DFT results

HSE06-D3(BJ)//r2SCAN+rVV10 run on hydroxylated α-cristobalite SiO2(101) with 4.9 single silanols per nm², reaction O-H* + O-HfCl3* → (O)2HfCl2* + HCl (later ligand exchange; following O-H* + HfCl4 → O-HfCl3* + HCl; the grafted Hf is bonded to one O and one OH of the surface), A = 1.63 nm² per surface cell (remark: r2SCAN+rVV10 missed its lab check on barriers) finished: energy barrier = 0.71 eV, ΔE‡_rev (adsorbed products) = 0.17 eV, maximum uphill energy along the full pathway through desorption, from any state to any later one = 0.74 eV
rev-vdW-DF2//r2SCAN+rVV10 run on adsorption system of SO2 on hydroxylated ZrO2(-111) (monoclinic phase), 4.5 bridging OH nm^-2, not dissociated, surface concentration 0.75E14 cm-2 (remark: not checked against measurements; a bond of the surface opens) finished: Ead (negative values indicate attraction to the surface) = -1.44 eV
DFT-LDA run on ZrO2 in the polar orthorhombic Pca2_1 structure with Y replacing 3.12% and Sc replacing 3.12% of the cations, charge-balanced by vacancies on 1.56% of the O sites, at zero stress, single quasirandom Zr30YScO63 supercell without domain walls, tensor axes: 1 long axis, 3 along P (P = 0 in fluorite) (remark: not checked against measurements) finished: e33 = -1.60 C/m2, e31 = -0.88 C/m2, e32 = -1.51 C/m2, e15 = -0.12 C/m2, e24 = 0.78 C/m2
DD-PBE0 on HSE06 geometries run on Si, hydrogen interstitial adjacent to the iron interstitial, charge +2, spin 3/2, about Cs symmetry, nucleus: Fe with 10 Si at 2.42 to 2.81 Å, part of the defect and with the most spin (remark: transition-metal guests' couplings missed their lab check; the orbital term is left out, and may be large) finished: isotropic ⁵⁷Fe hyperfine coupling constant A_iso = -12.9 MHz, anisotropic ⁵⁷Fe hyperfine coupling constant b (A∥ = a + 2b) = -1.67 MHz
GGA-PBEsol run on rutile-structured TiO2 with 2 gallium substituted for titanium and 1 missing oxygen atom per 8 formula units, most stable configuration found, (110)-oriented film coherently strained on SnO2, P1 symmetry, axes of the ideal rutile cell with a ≤ b, monodomain, 0 K, fixed strain (remark: the same calculation in r2SCAN+rVV10 missed its lab check; for one orientation of the dopants; the cell is polar, so this may be a frozen ferroelectric's response; undoped rutile TiO2 comes out much too soft) finished: static relative permittivity εr (lowest principal value) = 34.1, second-largest eigenvalue of the total (electronic + ionic) dielectric tensor = 38.9, ε_static (largest eigenvalue) = 41.5
r2SCAN meta-GGA run on amorphous InGaZnO4, O atom (bonded to 3 Ga; 3.83 Å from the defect) at an O vacancy (charge +2; the missing O was bonded to 1 In and 2 Ga; nearest metals Ga at 1.9 Å, Ga at 2.2 Å, In at 2.3 Å, Zn at 2.8 Å and Zn at 2.9 Å) (remark: such values missed their lab check; a learned potential made the glass) finished: nuclear quadrupole coupling constant C_Q of ¹⁷O = 4.93 MHz, ηQ = 0.12
r2SCAN+rVV10 run on Rh_3 cluster on the clean TiN(100) surface, no reaction with the surface (remark: this method missed its lab check) finished: energy of the heaped or upright form less the flat-lying form = 0.75 eV
rev-vdW-DF2 run on single O dopant replacing a host atom 1.8 Å under the Cu(100) surface, O does not stay on-site when relaxed (remark: this method missed its lab check on pure metals; metastable, as the impurity lies over 1 eV lower away from the site) finished: reaction energy for substituting O for Cu, consuming H2O(g) and releasing H2(g) and Cu(s) = 2.50 eV, solute segregation energy (zero at the corresponding site 5.4 Å deep, negative where this site is more stable) = -0.05 eV
RPA on r2SCAN's orbitals run on a-SiOₓ, x = 1.75, with a single Al interstitial, charge: +1, configurational average over supercells (remark: not checked against measurements; the glass is a bond-switching model; from 1 of 2 cells) finished: change from r2SCAN in the barrier to migrate 10 Å from the lowest site = -0.03 eV
RPBE ΔSCF on r2SCAN+rVV10 geometries run on bare CoSi2(111), ending in a Si-Co-Si trilayer, surface Co atom (bonded to 7 Si, and to Si of the adsorbate; 0.4 Å below the adsorbate-free surface's top heavy atom) beside reacted SiHMe3 (split into C3H9Si (on Co) and H (on Co and Si)), coverage 0.91 per nm² (remark: its lab check passed, but had no case like this; its calibration, in a metal, may not carry over; other products may be lower) finished: Co 2p3/2 binding energy (referenced to the Fermi level, calibrated to one measured line) = 778.55 eV
r2SCAN-D4//PBE0-D3(BJ) run on gas-phase reaction Ni(allyl)2 → Ni(allyl) + allyl (remark: not checked against measurements) finished: enthalpy of bond dissociation at 298 K = 353.6 kJ mol⁻¹
r2SCAN + SOC + Boltzmann transport with a constant mean free path run on La2Rh7 [R-3m, rhombohedral], after r2SCAN structural relaxation (remark: the same calculation in r2SCAN missed its lab check; so anisotropic that a polycrystal's value can lie far from the mean) finished: ordinary RH (B ∥ a, B → 0, 295 K) = 0.750 ×10⁻¹⁰ m³/C, low-field ordinary Hall coefficient RH at 295 K for B ∥ c = 1.92 ×10⁻¹⁰ m³/C, ordinary RH at 295 K (low-field limit, directional average, negative if electron-like) = 1.14 ×10⁻¹⁰ m³/C